Within RPBE, CdTe (F-43m, cubic) (under (111)[-1-12] shear, all other stress components relaxed) (remark: the same calculation in r2SCAN missed its lab check; in r2SCAN an instability sets in before the peak) is found to have a theoretical shear strength at the first true-stress peak of 3.44 GPa.
InP (P63mc, hexagonal) (hexagonal wurtzite, shear plane (0001), shear direction [2-1-10], cell otherwise free to deform) was studied in HSE06 on r2SCAN geometries (remark: the same calculation in r2SCAN missed its lab check), where its estimated ideal shear strength (ISS) at the peak strain from r2SCAN equals 6.07 GPa.
AlAs (F-43m) (under a constant hydrostatic pressure of 8 GPa, in shear on (111) along [11-2], other stresses relaxed, stress and strain counted from the hydrostatic state) was studied in r2SCAN (remark: not checked against measurements), where its theoretical shear strength at the first true-stress peak equals 4.94 GPa and its engineering shear strain at peak shear stress equals 31.5 %.
Within PBEsol, Fe (Im-3m, cubic) (under (112)[11-1] shear, all other stress components relaxed) (remark: this method missed its lab check; functionals differ widely for this metal; in PBEsol an instability sets in before the peak) is found to have a theoretical shear strength at the first true-stress peak of 17.3 GPa and a ratio of ideal shear strength to shear modulus of 0.193.
Within r2SCAN, ZrC (Fm-3m) (in shear on (110) along [1-10], other stresses relaxed) (remark: this method missed its lab check; in r2SCAN an instability sets in before the peak) is found to have a theoretical shear strength at the first true-stress peak of 29.6 GPa and a ratio of ideal shear strength to shear modulus of 0.164.
Within HSE06 on r2SCAN geometries, BeTe (F-43m) (in shear on (111) along [1-10], other stresses relaxed) (remark: the same calculation in r2SCAN missed its lab check) is found to have an estimated ideal shear strength (ISS) at the peak strain from r2SCAN of 8.12 GPa.
Within RPBE, Al3Zr (I4/mmm, tetragonal) (D0₂₃ type, shear strain on (001) along [110], other five stress components kept at zero) (remark: the same calculation in r2SCAN missed its lab check) is found to have a theoretical shear strength at the first true-stress peak of 11.3 GPa.
AlP (F-43m, cubic) (under (111)[1-10] shear, all other stress components relaxed) was studied in r2SCAN (remark: this method missed its lab check), where its theoretical shear strength at the first true-stress peak equals 8.93 GPa and its ratio of ideal shear strength to shear modulus equals 0.213.
Within r2SCAN, an ordered alloy with Al on 1 of 8 Ga sites in GaAs (F-43m) (neutral Ga7AlAs8 cell of symmetry F-43m, in shear on (111) along [11-2], other stresses relaxed) (remark: not checked against measurements; another distortion may set in much earlier; earlier instabilities weren't tested) is found to have a theoretical shear strength at the first true-stress peak of 6.40 GPa, an engineering shear strain at peak shear stress of 42 % and a relative change in ideal shear strength τ_max vs. the pure host of 0.7 %.
Within r2SCAN, TaSi2 (P6222, hexagonal) (C40 structure, (0001)[01-10] shear, all other stress components relaxed) (remark: this method missed its lab check) is found to have a theoretical shear strength at the first true-stress peak of 21.9 GPa and a ratio of ideal shear strength to shear modulus of 0.146.
Within PBEsol, IrSi (Pnma, orthorhombic) (MnP-type, b < a < c, (101)[010] shear, all other stress components relaxed) (remark: the same calculation in r2SCAN missed its lab check; in r2SCAN an instability sets in before the peak) is found to have a theoretical shear strength at the first true-stress peak of 11.9 GPa.
An ordered alloy with Al on 1 of 16 Ge sites in Ge (Fd-3m) (neutral Ge15Al cell of symmetry F-43m, in shear on (111) along [11-2], other stresses relaxed) was studied in RPBE (remark: not checked against measurements; earlier instabilities weren't tested), where its theoretical shear strength at the first true-stress peak equals 4.85 GPa, its engineering shear strain at peak shear stress equals 28 % and its relative change in ideal shear strength τ_max vs. the pure host equals -1.9 %.